Computed values

Cu₂C (Pnnm, no. 58) by PET-MAD-S 1.6 (machine-learned potential) (remark: doubtful: it relaxed to a cell whose proportions differ from the given one's by over 8%) → energy of formation 0.79 eV per atom